Compound  Space group  Case  Method  Remark  Result
SiPh(OMe)3 adsorbed on hydroxylated anatase TiO2(001), with 4.7 terminal OH per nm²  -  coverage 0.39 × 10¹⁴ cm⁻², molecular state  r²SCAN+rVV10  the real surface's reconstruction is left out  shortest O(adsorbate)-Ti(surface) bond length 2.00 angstrom; shortest Si(adsorbate)-O(surface) bond length 1.71 angstrom; maximum change in Si–O bond length upon adsorption 0.192 angstrom; maximum change in Si–C bond length upon adsorption 0.024 angstrom; maximum change in C–O bond length upon adsorption 0.016 angstrom
α-quartz SiO2  No. 154  C interstitial (C(i)), net magnetization 1 μB (q = +1), 0 μB (q = 0)  HISS  one charge is never the lowest (negative U); the same atoms are lower as another defect  offset ΔQ of the potential energy curve minima for charge states +1 and 0 1.62 amu^½ Å; largest shift in atomic position between the relaxed +1 and 0 charge states 0.12 angstrom
2H-WSe2  -  Zn substitutional on W (Zn(W))  DD-RSH-CAM  -  E(1-/0) - E_VBM 0.34 eV; E_CBM - E(1-/0) 1.17 eV; E(2-/1-) - E_VBM 1.12 eV; E_CBM - E(2-/1-) 0.38 eV
a-GaZnO (Ga:Zn = 5:1)  -  Ga atom (bonded to 4 O at 1.80 to 1.89 Å) (the lower in coupling of 2 such), no defects, quench #2  r²SCAN with semicore states  such values missed their lab check; a learned potential made the glass  ⁷¹Ga QCC (C_Q) -18.4 MHz
gas-phase dissociative ionization e⁻ + Mo(NtBu) → Mo + NtBu⁺ (rearranged) + 2 e⁻  -  -  B2GP-PLYP-D3(BJ)//ωB97X-D3(BJ)  not checked against measurements; a ground state's spin is unsure; spin-contaminated  E_th (thermochemical, 0 K) 9.73 eV
Ru(CH2) adsorbed on the Ru(0001) surface  -  -  rev-vdW-DF2  this method missed its lab check  E_form (ref. Ru(s), CH4(g), H2(g)) 1.95 eV
gas-phase dissociative electron attachment e⁻ + V(NEtMe) → V + NEtMe⁻  -  -  B2GP-PLYP-D3(BJ)//ωB97X-D3(BJ)  not checked against measurements; a ground state's spin is unsure  E_th (thermochemical, 0 K) 2.20 eV
am-In2O3  -  In atom (bonded to 7 O at 2.18 to 2.64 Å), no defects, quench #2  r²SCAN  such values missed their lab check, which had only other elements; a learned potential made the glass  nuclear quadrupole interaction constant C_Q(¹¹⁵In) 123 MHz; asymmetry parameter of the nuclear quadrupole interaction 0.38
zinc-blende Si0.5Ge0.5  -  Si vacancy (V(Si)), ordered alloy, total magnetic moment 2 μB for q = 0 and 3 μB for q = -1, metastable configuration for q = 0  r²SCAN  the spin is unsure; such energies were too low in their lab check  vertical emission energy for recombination of a conduction band electron with the defect in charge state 0 0.50 eV; Franck-Condon photoionization energy for electron release from charge -1 0.58 eV; vertical emission energy for radiative hole capture at charge state -1 0.19 eV; vertical absorption energy for exciting a valence band electron to the defect at charge 0 0.27 eV
(Ga, V) co-doped rutile TiO2 with 1 Ga and 1 V on Ti sites in 8 formula units  -  minimum-energy configuration among those tried, relaxed to σ = 0, SG P1, ideal rutile axes a ≤ b, one domain, 0 K, constant strain  r²SCAN+rVV10 with PBEsol's Born charges and ε∞  this method missed its lab check; the cell is polar, so this may be a frozen ferroelectric's response; undoped rutile TiO2 comes out much too soft  orientationally averaged static dielectric constant 61.9; static κ along the a axis 57.0; b-axis static dielectric constant 61.6; static k value in the c direction 67.2
the gas-phase dissociation Hdmpd → (CH3)2CCHC(CH2)2 + H  -  parent molecule: 2,4-dimethyl-1,3-pentadiene  ωB97M-V//ωB97X-D3(BJ)  not checked against measurements  bond dissociation energy at 0 K 3.76 eV
porous organosilicate glass (SiCOH) with two methyl groups to three Si (modelled as Si27C18O45H54)  -  reaction Si-O + HCl → Si-Cl + H-O of one molecule with one Si-O bond, at one 1.63 Å bond picked for a low transition state, with the attacked Si bonded to 3 O and 1 C, and the leaving O to 2 Si at an angle of 144° to the bond, in the product  r²SCAN+rVV10  the glass is a bond-switching model  partial charge of the attacked silicon from Bader analysis 3.08 e; atoms-in-molecules (AIM) net charge of the leaving oxygen -1.46 e; AIM charge on the chlorine atom from the reactant molecule -0.77 e; atoms-in-molecules (AIM) net charge of the transferred hydrogen 0.64 e